{"formula": "EuOH", "sg": "R-3m", "case": "-4.5% biaxial strain in the (0001) plane", "xc": "r2SCAN", "largest on-site spin moment [μB]": 6.036, "energy difference ΔE with respect to the unstrained lattice [meV per atom]": 44.77, "average in-plane stress (tensile positive) [GPa]": -12.59}
{"formula": "Hf2Zr2GeSi", "sg": "C2", "xc": "PET-MAD-S 1.6 (machine-learned potential)", "volume per atom [A^3/atom]": 19.3}
{"formula": "LaPd4Zn", "sg": "Cmmm", "case": "-4.5% biaxial strain in the (100) plane", "xc": "TM", "average DOS within approximately ±0.2 eV of the Fermi level [states/eV per atom]": 0.372, "energy difference ΔE with respect to the unstrained lattice [meV per atom]": 57.50, "average in-plane stress (tensile positive) [GPa]": -11.50}
{"formula": "Mg3ZnSn2O8", "sg": "R-3m", "xc": "PET-OMAD-S (machine-learned potential)", "VRH shear modulus G [GPa]": 79.22, "E_Hill [GPa]": 202.9, "elastic stiffness c11 [GPa]": 272.2, "elastic stiffness c12 [GPa]": 99.82, "elastic stiffness c13 [GPa]": 92.85, "elastic stiffness c33 [GPa]": 272.1}
{"formula": "MgPb3SnTe5", "sg": "R3m", "xc": "HSE06", "formation energy from the elements [eV per atom]": -0.52}
{"formula": "Hg6Se5Te", "sg": "P3m1", "xc": "Stillinger-Weber (force field)", "volume per atom [A^3/atom]": 29.0}
{"formula": "Ta3Ru2In3", "sg": "P-62m", "xc": "WC", "volume per atom [A^3/atom]": 18.0}
{"formula": "Sr2TeH2", "sg": "I4/mmm", "xc": "PBEsol", "elastic stiffness c13 [GPa]": 23.23, "elastic stiffness c33 [GPa]": 53.90, "elastic stiffness c44 [GPa]": 22.70, "VRH Poisson's ratio": 0.246, "longitudinal acoustic velocity (polycrystalline average) [km s⁻¹]": 3.913, "transverse acoustic velocity vT in polycrystalline form [km s⁻¹]": 2.272}